Calculated properties

HZO in Pc, Ga_Hf–W_Hf, polar orthorhombic phase, Hf and Zr in alternate (001) planes, charge -2, spin 3/2, about C1 symmetry, nucleus: O with 1 Hf at 2.03 Å and 2 Zr at 2.03 to 2.15 Å, 2.86 Å from the atom with the most spin
functional: HSE06
isotropic part of the ¹⁷O hyperfine tensor: -8.58 MHz
anisotropic ¹⁷O hyperfine coupling constant b (A∥ = a + 2b): -0.93 MHz
oxygen-17 quadrupole coupling constant (QCC): 0.83 MHz
η_EFG: 0.82
atomic spin population (Voronoi partitioning): 0.035 electrons
integrated s spin density inside the atomic PAW sphere: 0.003 electrons

InP(110), clean surface, band of the symmetric C-H stretch of CH3 bonded to Si (3 modes per cell) at the reacting site after the step SiMe3(NMe2) → SiMe3* + NMe2*, slab model with a cell area of 1.5 nm²
functional: rev-vdW-DF2
remark: the product may have lower forms
mean bond distance of the stretching bonds: 1.104 Å